Relaxed structures from a DFT study of interstitial O near the interface of amorphous HfO2 on monolayer MoS2

They can include metastable forms and reference structures, such as a clean host or a free molecule. Learned potentials proposed many of the starting structures, and made any amorphous part.

A periodic cell (H8Hf46Mo16O97S32, charge -2), relaxed in r2SCAN+rVV10:
199
Lattice="12.6898 0 0 0 10.9897 0 0 0 19.6023" pbc="T T T"
S 1.554 1.484 1.545
S 7.835 1.46 1.514
S 11.047 1.49 1.523
S 0.086 4.24 1.464
S 6.276 4.221 1.544
S 9.48 4.169 1.507
S 7.865 6.947 1.511
S 11.075 6.932 1.468
S 1.567 6.969 1.54
S 3.152 9.742 1.546
S 9.477 9.718 1.479
S 12.68 9.731 1.479
S 4.692 1.49 1.575
S 3.149 4.222 1.606
S 4.694 6.993 1.6
S 6.28 9.725 1.564
Mo 11.21 3.395 3.049
Mo 9.473 6.027 3.037
Mo 11.086 8.795 3.008
Mo 9.419 0.528 3.054
Mo 3.123 0.566 3.124
Mo 6.281 0.557 3.116
Mo 12.635 0.552 3.067
Mo 1.507 3.337 3.131
Mo 4.734 3.309 3.148
Mo 7.851 3.279 3.073
Mo 12.666 5.966 3.063
Mo 3.133 6.061 3.14
Mo 6.304 6.05 3.108
Mo 1.552 8.82 3.073
Mo 4.713 8.814 3.133
Mo 7.893 8.784 3.062
S 1.488 1.457 4.645
S 7.881 1.469 4.639
S 11.007 1.507 4.593
S 9.511 4.195 4.591
S 1.515 6.976 4.645
S 7.924 6.958 4.623
S 11.051 6.952 4.563
S 9.504 9.669 4.568
S 12.637 9.699 4.591
S 4.706 1.471 4.695
S 3.132 4.23 4.708
S 6.338 4.23 4.677
S 12.669 4.255 4.749
S 4.73 6.976 4.685
S 3.108 9.718 4.673
S 6.329 9.705 4.67
H 8.972 10.097 6.667
H 11.343 7.459 6.815
H 8.925 3.413 7.145
O 2.449 2.078 7.293
O 11.834 10.669 7.287
O 11.985 2.586 7.422
H 6.234 5.438 7.397
O 12.12 7.53 7.389
O 9.073 10.768 7.353
Hf 10.65 1.198 7.498
O 6.643 6.305 7.557
O 1.524 4.77 7.66
O 3.582 6.614 7.653
O 5.262 3.867 7.807
O 4.237 9.795 7.842
O 8.86 2.828 7.921
O 1.838 9.786 7.992
Hf 3.036 0.523 8.345
O 5.103 1.086 8.283
Hf 3.525 4.718 8.278
Hf 0.972 2.862 8.393
O 10.949 4.992 8.376
Hf 12.594 9.302 8.429
O 7.497 8.963 8.493
Hf 0.029 5.831 8.584
Hf 3.184 8.219 8.648
Hf 6.53 2.589 8.66
Hf 5.914 10.201 8.856
O 1.233 7.512 9.097
O 7.429 0.665 9.252
O 0.978 1.11 9.331
Hf 7.133 7.027 9.271
O 10.373 0.738 9.414
O 9.045 6.431 9.44
O 10.641 8.856 9.435
Hf 9.03 10.061 9.401
O 2.913 3.207 9.629
O 7.4 4.415 9.573
Hf 9.536 4.398 9.627
O 5.231 8.084 9.581
O 0.521 4.265 9.944
O 3.626 5.561 10.169
O 3.107 0.191 10.346
O 0.381 9.711 10.388
O 5.885 2.532 10.526
O 12.117 6.552 10.463
O 11.051 3.197 10.609
O 2.993 8.31 10.777
O 5.729 10.557 10.795
O 8.366 8.536 10.864
O 8.485 2.648 11.003
Hf 10.14 7.359 10.959
O 6.424 6.22 11.11
Hf 1.102 0.539 11.229
Hf 0.806 7.939 11.202
Hf 10.239 1.557 11.309
Hf 4.547 6.977 11.306
O 8.803 10.926 11.316
Hf 7.034 1.06 11.439
O 10.183 5.345 11.4
Hf 2.854 4.017 11.472
Hf 6.767 4.156 11.568
Hf 12.125 4.684 11.664
Hf 3.97 10.184 11.875
O 1.425 5.453 11.994
O 1.717 2.318 12.139
O 11.569 8.264 12.149
O 11.966 0.757 12.198
O 4.803 4.226 12.292
O 5.159 8.594 12.518
O 2.011 10.258 12.515
Hf 8.175 9.292 12.779
O 6.785 2.437 13.043
O 8.133 4.676 13.033
O 9.21 7.393 13.003
O 4.482 0.628 13.054
O 3.671 6.537 13.108
O 1.453 7.901 13.055
O 7.07 10.888 13.205
O 9.727 1.692 13.287
O 12.255 3.601 13.402
O 9.874 9.827 13.529
O 2.704 4.057 13.728
O 12.132 6.169 13.672
Hf 1.705 6.082 14.027
Hf 10.986 7.949 14.087
Hf 11.094 0.366 14.151
Hf 1.258 2.626 14.215
O 5.962 5.949 14.164
Hf 8.467 3.021 14.29
Hf 7.99 6.29 14.402
Hf 4.92 7.715 14.36
O 7.111 8.316 14.408
Hf 1.538 9.474 14.406
Hf 5.824 0.896 14.475
Hf 4.576 4.475 14.451
O 12.185 9.605 14.549
O 1.664 0.566 14.694
O 3.49 9.108 14.856
O 4.676 2.5 15.137
O 9.932 6.169 15.145
Hf 11.514 4.783 15.194
O 12.356 1.744 15.338
O 10.118 3.271 15.436
O 0.876 4.588 15.401
O 3.431 5.939 15.437
O 1.275 7.565 15.389
O 7.731 4.53 15.507
O 7.442 1.805 15.55
O 5.631 10.324 15.695
O 10.076 0.536 15.805
O 9.848 8.706 15.882
O 2.136 2.615 16.204
O 11.915 6.569 16.432
O 5.186 7.808 16.375
O 7.78 6.917 16.471
O 5.208 4.515 16.571
Hf 7.014 8.88 16.609
Hf 1.192 0.724 16.738
O 1.573 9.687 16.654
Hf 3.842 9.548 16.871
Hf 11.13 2.075 17.035
Hf 4.127 2.492 17.11
Hf 10.095 7.112 17.129
O 7.99 10.535 17.146
O 11.713 4.074 17.15
O 3.261 0.544 17.324
Hf 7.132 5.065 17.336
Hf 0.749 7.768 17.261
O 11.976 0.076 17.357
Hf 3.729 6.03 17.438
Hf 10.162 10.185 17.375
Hf 7.653 1.548 17.524
Hf 1.077 4.008 17.501
O 1.605 5.998 17.751
O 3.021 7.965 17.826
O 5.709 1.609 17.913
O 0.381 2.144 18.011
O 11.498 8.469 17.956
O 7.782 3.432 18.123
O 3.184 4.047 18.062
O 9.664 1.248 18.194
O 9.081 5.667 18.233
O 8.824 8.509 18.238
O 5.592 9.416 18.163
O 5.603 6.066 18.501
H 5.799 10.231 18.641
H 9.444 4.931 18.744
H 5.746 6.754 19.163
H 8.69 8.336 19.177
O 0.41 4.395 19.572

A periodic cell (H8Hf46Mo16O97S32, charge -2), relaxed in r2SCAN+rVV10:
199
Lattice="12.6898 0 0 0 10.9897 0 0 0 19.6023" pbc="T T T"
S 10.908 1.965 1.313
S 9.243 10.074 1.411
S 12.451 10.071 1.398
S 1.35 1.825 1.479
S 4.492 1.829 1.482
S 7.644 1.805 1.464
S 6.09 4.523 1.521
S 9.265 4.531 1.532
S 2.916 4.556 1.519
S 12.436 4.57 1.516
S 1.335 7.294 1.462
S 4.491 7.298 1.506
S 7.657 7.268 1.467
S 10.841 7.269 1.451
S 2.936 10.068 1.459
S 6.064 10.069 1.492
Mo 10.856 9.14 2.945
Mo 2.929 0.895 3.043
Mo 6.054 0.884 3.047
Mo 12.355 0.941 2.969
Mo 9.357 0.967 2.961
Mo 9.255 6.395 3.036
Mo 12.435 6.413 3.039
Mo 1.35 9.141 2.988
Mo 4.495 9.136 3.042
Mo 7.638 9.113 2.996
Mo 1.33 3.642 3.064
Mo 4.5 3.634 3.071
Mo 7.67 3.619 3.062
Mo 10.855 3.57 3.059
Mo 2.913 6.389 3.058
Mo 6.086 6.376 3.054
S 9.265 10.073 4.456
S 12.431 10.058 4.491
S 1.275 1.775 4.557
S 4.495 1.802 4.627
S 7.712 1.759 4.57
S 6.096 4.549 4.62
S 2.915 4.556 4.631
S 9.259 4.55 4.62
S 12.426 4.567 4.613
S 1.329 7.336 4.589
S 4.502 7.308 4.609
S 7.674 7.316 4.591
S 10.831 7.352 4.551
S 6.093 10.038 4.593
S 2.9 10.053 4.586
S 10.823 1.761 4.659
H 9 10.045 6.659
H 11.385 7.327 6.839
H 9.002 3.291 7.168
O 2.498 1.898 7.255
O 11.908 10.562 7.317
O 12.066 2.483 7.431
H 6.318 5.321 7.4
O 12.182 7.381 7.386
O 9.162 10.656 7.388
Hf 10.727 1.1 7.537
O 6.727 6.185 7.571
O 3.663 6.492 7.637
O 1.603 4.635 7.651
O 5.339 3.743 7.796
O 4.314 9.652 7.845
O 8.942 2.703 7.941
O 1.91 9.634 7.989
Hf 3.101 0.372 8.328
O 5.173 0.955 8.274
Hf 3.607 4.604 8.271
Hf 1.067 2.723 8.383
O 11.017 4.863 8.395
Hf 12.66 9.162 8.418
O 7.569 8.847 8.513
Hf 0.104 5.687 8.593
Hf 6.597 2.461 8.666
Hf 3.261 8.079 8.658
Hf 5.984 10.083 8.866
O 1.309 7.367 9.096
O 7.503 0.545 9.267
O 1.055 0.974 9.327
Hf 7.207 6.913 9.284
O 10.45 0.619 9.449
O 10.715 8.723 9.433
Hf 9.113 9.94 9.419
O 9.113 6.3 9.46
O 3 3.07 9.597
O 7.475 4.274 9.585
Hf 9.608 4.266 9.647
O 5.298 7.946 9.599
O 0.608 4.129 9.951
O 3.689 5.437 10.159
O 3.176 0.042 10.336
O 0.444 9.573 10.374
O 5.956 2.405 10.533
O 12.193 6.42 10.469
O 11.128 3.067 10.624
O 3.063 8.158 10.793
O 5.793 10.445 10.799
O 8.459 8.42 10.884
O 8.57 2.521 11.03
Hf 10.221 7.23 10.966
O 6.509 6.095 11.117
Hf 1.169 0.389 11.22
Hf 0.881 7.808 11.198
Hf 4.622 6.822 11.323
O 8.889 10.808 11.338
Hf 7.114 0.937 11.444
Hf 10.328 1.431 11.35
Hf 2.919 3.874 11.45
O 10.26 5.217 11.415
Hf 6.849 4.026 11.58
Hf 12.197 4.55 11.68
Hf 4.038 10.046 11.87
O 1.506 5.317 11.993
O 1.786 2.177 12.102
O 12.06 0.63 12.228
O 11.648 8.139 12.155
O 4.876 4.143 12.273
O 5.242 8.467 12.497
O 2.073 10.098 12.503
Hf 8.298 9.183 12.801
O 6.861 2.305 13.047
O 8.212 4.544 13.048
O 9.301 7.273 13.021
O 4.529 0.478 13.078
O 1.494 7.754 13.064
O 3.75 6.431 13.158
O 7.136 10.746 13.195
O 9.832 1.573 13.335
O 12.296 3.427 13.397
O 9.979 9.738 13.559
O 2.795 3.89 13.683
O 12.197 6.001 13.682
Hf 1.785 5.94 14.019
Hf 11.078 7.806 14.095
Hf 11.213 0.275 14.218
Hf 1.324 2.471 14.172
O 6.029 5.828 14.181
Hf 8.559 2.884 14.329
Hf 5.03 7.622 14.343
Hf 8.072 6.152 14.407
O 7.198 8.18 14.413
Hf 1.596 9.323 14.404
Hf 5.902 0.737 14.472
Hf 4.652 4.337 14.455
O 12.256 9.471 14.594
O 1.668 0.416 14.655
O 3.542 8.953 14.847
O 4.822 2.376 15.136
Hf 11.571 4.601 15.233
O 10.014 6.011 15.155
O 0.957 4.424 15.325
O 1.351 7.402 15.405
O 7.532 1.635 15.533
O 12.463 1.681 15.467
O 10.165 3.142 15.549
O 7.791 4.399 15.506
O 3.438 5.68 15.488
O 5.67 10.135 15.665
O 10.235 0.425 15.88
O 9.96 8.54 15.866
O 2.318 2.47 16.086
O 5.221 7.629 16.366
O 12.006 6.383 16.462
O 7.864 6.773 16.487
O 5.313 4.38 16.599
Hf 7.073 8.712 16.605
Hf 1.284 0.603 16.728
O 1.64 9.552 16.656
Hf 3.899 9.39 16.854
O 8.068 10.346 16.994
Hf 4.254 2.331 17.102
Hf 10.197 6.977 17.125
O 11.908 3.939 17.194
O 3.361 0.398 17.273
Hf 11.255 1.953 17.332
Hf 1.279 3.853 17.298
Hf 7.232 4.912 17.343
Hf 0.842 7.596 17.284
Hf 10.258 10.044 17.381
O 12.089 0.026 17.523
Hf 7.748 1.352 17.505
Hf 3.836 5.88 17.455
O 3.066 7.797 17.81
O 5.81 1.415 17.913
O 1.669 5.794 17.859
O 11.628 8.342 17.931
O 0.702 2.075 18.042
O 7.915 3.252 18.059
O 3.296 3.872 18.055
O 9.197 5.508 18.211
O 8.954 8.396 18.25
O 5.658 9.242 18.152
O 9.643 0.9 18.252
O 5.7 5.967 18.509
H 9.593 4.757 18.674
H 5.852 10.041 18.663
H 5.857 6.7 19.118
H 8.825 8.239 19.194
O 11.168 2.518 19.48

A periodic cell (H8Hf46Mo16O97S32), relaxed in r2SCAN+rVV10:
199
Lattice="12.6898 0 0 0 10.9897 0 0 0 19.6023" pbc="T T T"
O 11.163 2.327 0.113
S 9.412 10.159 1.413
S 12.624 10.164 1.407
S 1.514 1.943 1.475
S 4.653 1.937 1.502
S 7.796 1.938 1.473
S 6.249 4.648 1.539
S 3.083 4.674 1.531
S 12.589 4.663 1.521
S 1.499 7.39 1.483
S 4.652 7.416 1.53
S 7.804 7.375 1.502
S 11 7.36 1.461
S 3.097 10.171 1.474
S 6.231 10.177 1.495
S 11.043 2.02 1.559
S 9.424 4.642 1.55
Mo 3.07 1.012 3.049
Mo 9.392 0.999 2.978
Mo 12.623 0.99 3.003
Mo 1.495 9.242 3.003
Mo 7.831 9.238 3.007
Mo 11.025 9.237 2.95
Mo 6.239 1.009 3.055
Mo 4.66 3.744 3.085
Mo 7.83 3.741 3.085
Mo 1.489 3.752 3.074
Mo 11.013 3.792 3.126
Mo 3.076 6.502 3.081
Mo 6.235 6.492 3.082
Mo 9.405 6.49 3.057
Mo 12.6 6.496 3.052
Mo 4.661 9.251 3.06
S 9.452 10.137 4.488
S 12.598 10.132 4.524
S 1.468 1.904 4.591
S 4.65 1.904 4.629
S 7.839 1.891 4.606
S 10.984 1.863 4.568
S 3.077 4.663 4.646
S 6.242 4.662 4.643
S 1.484 7.439 4.608
S 4.658 7.429 4.641
S 7.83 7.437 4.61
S 10.996 7.448 4.556
S 3.055 10.164 4.598
S 6.266 10.157 4.605
S 9.396 4.687 4.664
S 12.617 4.696 4.656
H 8.998 9.969 6.722
H 11.177 7.255 7.063
O 2.451 1.844 7.233
H 9.009 3.257 7.192
O 11.812 10.479 7.283
O 12.037 2.412 7.37
H 6.281 5.286 7.409
O 12.075 7.325 7.406
O 9.083 10.657 7.387
O 6.701 6.154 7.536
Hf 10.684 1.046 7.603
O 1.556 4.588 7.625
O 3.613 6.457 7.599
O 5.29 3.708 7.764
O 4.262 9.607 7.828
O 8.929 2.645 7.943
O 1.852 9.587 7.958
Hf 3.047 0.319 8.318
O 5.12 0.912 8.256
Hf 3.559 4.57 8.257
Hf 1.021 2.676 8.368
O 10.968 4.808 8.377
Hf 12.605 9.112 8.42
O 7.522 8.813 8.497
Hf 0.056 5.634 8.592
Hf 3.211 8.031 8.644
Hf 6.533 2.421 8.664
Hf 5.93 10.041 8.859
O 1.255 7.325 9.07
O 7.448 0.513 9.266
O 0.986 0.924 9.303
Hf 7.155 6.876 9.27
O 9.063 6.263 9.446
O 10.649 8.681 9.424
Hf 9.049 9.898 9.436
O 10.435 0.552 9.48
O 2.946 3.029 9.572
O 7.42 4.232 9.563
Hf 9.553 4.231 9.643
O 5.245 7.902 9.584
O 0.561 4.08 9.939
O 3.629 5.404 10.135
O 3.112 10.986 10.321
O 0.39 9.524 10.366
O 5.889 2.373 10.524
O 12.137 6.375 10.457
O 11.074 3.026 10.607
O 3.008 8.113 10.782
O 5.735 10.405 10.789
O 8.395 8.381 10.873
O 8.509 2.492 11.03
Hf 10.163 7.189 10.961
O 6.454 6.056 11.101
Hf 1.107 0.346 11.206
Hf 0.832 7.755 11.19
Hf 4.565 6.777 11.319
O 8.827 10.776 11.338
Hf 7.047 0.902 11.439
Hf 10.262 1.408 11.364
Hf 2.852 3.836 11.428
O 10.203 5.176 11.409
Hf 6.787 3.995 11.567
Hf 12.141 4.508 11.669
Hf 3.978 10.005 11.858
O 1.448 5.29 11.975
O 1.722 2.14 12.086
O 11.593 8.093 12.146
O 12.001 0.591 12.225
O 4.81 4.124 12.257
O 5.185 8.426 12.486
O 2.015 10.066 12.495
Hf 8.225 9.145 12.789
O 6.796 2.278 13.04
O 8.143 4.518 13.046
O 9.234 7.236 13.011
O 4.471 0.447 13.056
O 1.442 7.717 13.056
O 3.695 6.392 13.164
O 7.077 10.717 13.191
O 9.772 1.542 13.338
O 12.239 3.398 13.389
O 9.917 9.689 13.543
O 2.724 3.857 13.669
O 12.139 5.969 13.677
Hf 1.724 5.903 14.01
Hf 11.015 7.77 14.08
Hf 11.154 0.208 14.187
Hf 1.265 2.434 14.156
O 5.968 5.795 14.195
Hf 8.494 2.86 14.309
Hf 4.972 7.593 14.338
Hf 4.582 4.308 14.44
Hf 8.008 6.125 14.405
O 7.137 8.156 14.407
Hf 1.544 9.286 14.393
Hf 5.832 0.715 14.453
O 12.2 9.422 14.585
O 1.612 0.379 14.654
O 3.492 8.929 14.842
O 4.753 2.351 15.132
Hf 11.51 4.586 15.222
O 9.95 5.993 15.153
O 0.886 4.387 15.329
O 12.395 1.633 15.433
O 1.303 7.364 15.398
O 7.467 1.616 15.52
O 10.112 3.103 15.54
O 7.748 4.373 15.519
O 3.366 5.633 15.491
O 5.624 10.123 15.666
O 10.163 0.381 15.849
O 9.892 8.532 15.876
O 2.246 2.432 16.089
O 5.169 7.616 16.367
O 11.943 6.355 16.453
O 7.798 6.767 16.492
O 5.241 4.345 16.616
Hf 7.012 8.713 16.584
Hf 1.232 0.561 16.722
O 1.589 9.513 16.653
Hf 3.838 9.35 16.852
Hf 4.191 2.297 17.098
Hf 10.132 6.955 17.117
O 8.004 10.337 17.078
Hf 11.189 1.914 17.193
O 11.817 3.904 17.207
O 3.299 0.365 17.285
Hf 1.204 3.814 17.297
Hf 7.147 4.905 17.336
Hf 0.781 7.561 17.269
Hf 10.199 10.021 17.372
Hf 7.689 1.364 17.481
Hf 3.756 5.83 17.454
O 12.024 10.969 17.485
O 3.011 7.756 17.82
O 5.752 1.386 17.925
O 1.592 5.755 17.875
O 11.579 8.308 17.937
O 0.599 2.037 18.03
O 7.801 3.259 18.111
O 3.216 3.822 18.072
O 9.613 0.977 18.199
O 9.124 5.501 18.227
O 5.598 9.244 18.161
O 8.929 8.374 18.276
O 5.611 5.969 18.529
H 9.522 4.706 18.601
H 5.797 10.107 18.555
H 5.757 6.817 18.97
H 8.778 8.142 19.2

A periodic cell (H8Hf46Mo16O97S32), relaxed in r2SCAN+rVV10:
199
Lattice="12.6898 0 0 0 10.9897 0 0 0 19.6023" pbc="T T T"
S 7.598 1.343 1.531
S 6.007 4.083 1.53
S 9.212 4.077 1.539
S 1.274 6.836 1.535
S 7.606 6.845 1.516
S 10.797 6.831 1.51
S 2.857 9.605 1.548
S 12.389 9.603 1.528
S 1.256 1.332 1.59
S 4.415 1.339 1.562
S 10.798 1.351 1.575
S 2.836 4.071 1.567
S 12.386 4.075 1.552
S 4.412 6.849 1.554
S 6.009 9.6 1.56
S 9.201 9.618 1.555
Mo 2.843 0.427 3.136
Mo 6.016 0.434 3.112
Mo 9.184 0.444 3.106
Mo 12.371 0.415 3.132
Mo 1.262 3.165 3.14
Mo 4.436 3.172 3.113
Mo 7.605 3.18 3.081
Mo 10.792 3.189 3.12
Mo 2.85 5.917 3.108
Mo 6.023 5.925 3.078
Mo 9.194 5.928 3.067
Mo 12.377 5.921 3.089
Mo 1.274 8.665 3.091
Mo 4.435 8.674 3.112
Mo 7.601 8.668 3.084
Mo 10.802 8.664 3.067
S 6.034 4.105 4.643
S 9.183 4.113 4.647
S 7.612 6.84 4.629
S 10.771 6.835 4.62
S 12.378 9.549 4.639
S 9.201 9.559 4.606
S 1.247 1.325 4.694
S 4.439 1.347 4.683
S 10.759 1.348 4.674
S 7.596 1.363 4.661
S 2.867 4.095 4.683
S 12.369 4.118 4.674
S 1.271 6.835 4.658
S 4.451 6.832 4.653
S 2.847 9.569 4.674
S 6.03 9.583 4.669
H 8.998 10.142 6.686
H 11.24 7.46 6.997
H 9.016 3.423 7.148
O 2.488 2.076 7.222
O 12.057 2.604 7.338
O 11.9 10.7 7.271
H 6.282 5.443 7.433
O 12.126 7.543 7.373
O 9.146 10.818 7.358
Hf 10.717 1.225 7.548
O 6.698 6.317 7.548
O 1.585 4.793 7.611
O 3.632 6.648 7.627
O 5.323 3.902 7.79
O 4.3 9.83 7.806
O 8.951 2.834 7.92
O 1.898 9.812 7.957
Hf 3.091 0.551 8.316
O 5.159 1.12 8.261
Hf 1.033 2.884 8.341
Hf 3.587 4.751 8.27
O 11.014 5.021 8.334
Hf 12.653 9.32 8.404
O 7.558 9.009 8.463
Hf 0.1 5.852 8.566
Hf 3.248 8.255 8.623
Hf 6.587 2.614 8.66
Hf 5.968 10.24 8.842
O 1.295 7.544 9.056
O 7.489 0.701 9.249
Hf 7.203 7.079 9.243
O 1.043 1.137 9.289
O 10.457 0.743 9.448
O 9.11 6.46 9.408
O 10.7 8.878 9.403
Hf 9.09 10.091 9.404
O 2.97 3.224 9.583
O 7.481 4.411 9.556
Hf 9.609 4.43 9.597
O 5.295 8.12 9.554
O 0.573 4.282 9.9
O 3.694 5.578 10.151
O 3.167 0.2 10.322
O 12.201 6.572 10.448
O 0.442 9.736 10.354
O 5.94 2.565 10.525
O 11.108 3.215 10.58
O 3.062 8.325 10.758
O 8.436 8.565 10.84
O 5.777 10.6 10.778
Hf 10.215 7.381 10.921
O 8.536 2.666 11.039
O 6.505 6.244 11.067
Hf 1.173 0.553 11.185
Hf 0.885 7.971 11.176
Hf 10.288 1.597 11.322
Hf 4.627 6.995 11.273
O 8.858 10.96 11.316
Hf 7.082 1.087 11.44
O 10.261 5.37 11.364
Hf 2.949 4.022 11.452
Hf 6.842 4.19 11.552
Hf 12.199 4.695 11.635
Hf 4.03 10.194 11.858
O 1.508 5.454 11.974
O 1.789 2.332 12.087
O 11.651 8.3 12.107
O 12.043 0.79 12.18
O 4.886 4.269 12.271
O 5.274 8.622 12.463
O 2.066 10.266 12.485
Hf 8.255 9.329 12.754
O 8.23 4.682 13.017
O 9.304 7.414 12.964
O 1.51 7.921 13.042
O 4.526 0.632 13.066
O 6.832 2.458 13.069
O 3.774 6.581 13.097
O 7.135 10.915 13.196
O 9.827 1.732 13.318
O 12.316 3.618 13.383
O 9.962 9.866 13.5
O 2.801 4.049 13.687
O 12.196 6.185 13.678
Hf 1.821 6.119 13.98
Hf 11.059 7.997 14.023
Hf 11.233 0.385 14.105
Hf 1.331 2.623 14.145
O 6.076 5.952 14.127
Hf 8.513 3.021 14.271
Hf 5.077 7.738 14.295
Hf 8.111 6.29 14.376
O 7.247 8.295 14.367
Hf 1.613 9.505 14.395
Hf 5.861 0.902 14.48
Hf 4.668 4.484 14.463
O 12.264 9.63 14.529
O 1.699 0.581 14.645
O 3.559 9.032 14.784
O 10.08 6.243 15.143
O 4.812 2.554 15.195
Hf 11.624 4.83 15.197
O 0.973 4.647 15.32
O 12.443 1.778 15.359
O 3.47 5.901 15.439
O 1.261 7.559 15.387
O 10.204 3.347 15.455
O 7.89 4.555 15.5
O 7.522 1.794 15.567
O 5.806 10.202 15.568
O 10.192 0.51 15.775
O 9.979 8.736 15.873
O 2.227 2.65 16.087
O 5.299 7.75 16.334
O 5.392 4.659 16.534
O 7.931 6.944 16.475
Hf 7.149 8.891 16.542
O 1.646 9.73 16.634
O 12.026 6.357 16.68
O 3.589 0.447 16.759
Hf 1.349 0.774 16.754
Hf 3.989 9.484 16.755
Hf 11.047 2.099 16.925
Hf 10.225 7.135 17.122
Hf 4.155 2.385 17.163
O 8.119 10.513 17.157
O 12.015 3.828 17.265
Hf 1.337 4.139 17.293
Hf 7.256 5.09 17.321
Hf 0.893 7.776 17.272
Hf 3.935 6.075 17.414
Hf 10.308 10.21 17.356
O 12.099 0.359 17.514
Hf 7.682 1.529 17.541
O 3.098 7.98 17.785
O 11.693 8.573 17.844
O 1.748 6.006 17.881
O 5.757 1.554 18.004
O 3.356 4.119 17.966
O 7.852 3.421 18.106
O 5.716 9.413 18.09
O 9.691 1.258 18.18
O 9.246 5.652 18.217
O 9.075 8.533 18.286
O 2.341 1.574 18.441
O 1.104 2.371 18.414
O 5.775 6.142 18.536
H 5.894 10.266 18.514
H 9.623 4.894 18.678
H 5.958 6.94 19.046
H 8.953 8.421 19.234
